Simulation summary

r2SCAN+rVV10 run on α-cristobalite SiO2(101) with 4.9 single silanols per nm², reaction Sn-O-H* + ZrCl4 → Sn-O-ZrCl3* + HCl (next cycle's ligand exchange; following O-H* + SnCl4 → O-SnCl3* + HCl and then O-SnCl3* + H2O → O-SnCl2(OH)* + HCl and then O-SnCl2(OH)* + H2O → O-SnCl(OH)2* + HCl and then O-SnCl(OH)2* + H2O → O-Sn(OH)3* + HCl; the grafted Sn is bonded to one O and one OH of the surface), 1.63 nm² cell (remark: not checked against measurements; includes a rearrangement of the surface; the starting surface has a lower form) finished: adsorption energy before reaction (negative if bound) = -1.80 eV
HSE06-D3(BJ)//r2SCAN+rVV10 run on Si(100)-(2×1), with one H on each dimer atom, reaction Si-H* + GaEt3 → Si-Et* + GaHEt2 (ligand's swap with surface hydrogen), 1.18 nm² cell (remark: not checked against measurements) finished: adsorption energy before reaction (negative if bound) = -0.76 eV, reaction energy (from the separated reactants to the separated products) = -0.28 eV, reaction energy (from the separated reactants to the separated products, at the best site found) = -0.32 eV, reaction energy (from the separated reactants to the adsorbed products, before desorption) = -0.81 eV, desorption energy of the gaseous product = 0.53 eV